Simulation summary

BaCaCdAs2 (barium calcium cadmium arsenide) (#36), (010) facet, 8.8 Å thick film by r2SCAN -> valence band maximum below the vacuum level 2.5 eV
CuCoS2 (R-3m), (11-20) surface, 11.6 Å film by r2SCAN+rVV10 -> valence band maximum below the vacuum level 5.6 eV